{"compound": "RaBiAtO₆", "space_group": "No. 149", "method": "r2SCAN", "mean atomic volume [A^3/atom]": 18.7}